Simulation summary

When Ti2WIn (P4/mmm, #123) is calculated with r²SCAN, the volume-normalised absorption cross-section of a small spherical particle in water over 400–700 nm is 10 μm²/μm³ and the volume-normalised absorption cross-section of a small spherical particle in water over 700–1350 nm is 3.9 μm²/μm³.
We ran r2SCAN+U shifted to the HSE06 gap on BiFeO(AsO4) (P-1, #2) and found that its index of refraction at 589 nm for light polarized almost perpendicular to the ac-plane is 2.08, its index of refraction at 589 nm along a principal axis tilted 41° from a is 2.12 and its index of refraction at 589 nm for light polarized 47° from the c-axis is 2.15.
When ordered SrAuSb0.5P0.5 (P-6m2, #187) is calculated with r2SCAN+rVV10, the (V_xx − V_yy)/V_zz at the P site is 0.00.
We ran r²SCAN on LaNiIn4 (Cmcm, #63) and found that its imaginary part of the interband dielectric function at 0.5 eV is 81, its imaginary part of the interband dielectric function at 0.75 eV is 51, its imaginary part of the interband dielectric function at 1 eV is 41, its imaginary part of the interband dielectric function at 1.25 eV is 35, its imaginary part of the interband dielectric function at 1.5 eV is 32 and its imaginary part of the interband dielectric function at 2 eV is 22.
When Gd2Bi2O7 (Fd-3m, #227) is calculated with r²SCAN, the calculated E_g^SOC is 0.00 eV.
When Sr3Pd2P3 (Cmcm, #63) is calculated with r²SCAN, the bulk resistivity times mean free path along the axis where the product is largest is 88.1 ×10⁻¹⁶ Ω m².
We ran r²SCAN on AgAu7Ga2Sn2 (I4/mmm, #139) and found that its Sn-site V_zz is -0.64 ×10²¹ V/m² and its (V_xx − V_yy)/V_zz at the Sn site is 0.49.
When Ca2MnAlO6 (P21/c, #14) is calculated with r2SCAN+U, the shortest Al–O bond length is 1.88 Å, the shortest Mn–O bond length is 1.88 Å and the shortest Ca–O bond length is 2.41 Å.
When YScGa (P-62m, #189) is calculated with r²SCAN, the mean Bader atomic volume of yttrium is 19.1 Å³, the mean Bader atomic volume of scandium is 15.2 Å³ and the mean Bader atomic volume of gallium is 37.5 Å³.
When Sc3TaO7 (Cmcm) is calculated with r2SCAN shifted to the HSE06 gap, the absorption threshold for vertical transitions at α = 1 μm⁻¹ is 5.17 eV, the calculated E_onset − E_g is 0.44 eV, the absorption threshold for vertical transitions at α = 10 μm⁻¹ is 5.44 eV, the optical absorption coefficient for vertical transitions at a wavelength of 589 nm is 0.00 per μm and the η_max of an ideal 0.5 μm thick solar cell (direct transitions only) is 0.0 %.
We ran r²SCAN on La2Au4Al3Si (P-4m2, #115) and found that its bare conduction-electron plasma energy E_p is 4.78 eV, its smallest principal Drude plasma energy ħω_p is 3.36 eV, its energy of the lowest plasmon mode is 12.78 eV, its total solar absorptance of an opaque surface is 41 %, its visible light transmittance of a 10 nm film is 25 % and its width of the hyperbolic region is 0.00 eV.
We ran r²SCAN on Mg10Zn3In3 (P-62m) and found that its formation energy is -0.06 eV atom⁻¹.
We ran r²SCAN on AgBi2InS5 (Cmc21, #36) and found that its atomic volume is 24.5 Å³ per atom.
We ran r2SCAN+U on NaYbFeO3 (C2/m, #12) and found that its O 2p orbital occupancy per atom is 5.1 and its mean energy of the filled oxygen 2p states measured from the Fermi level is -3.58 eV.
When YNi2B (P6222, #180) is calculated with r²SCAN, the atomic volume is 13.4 Å³ per atom.
When YW2Fe10 (Immm, #71) is calculated with r²SCAN, the formation energy is 0.08 eV atom⁻¹.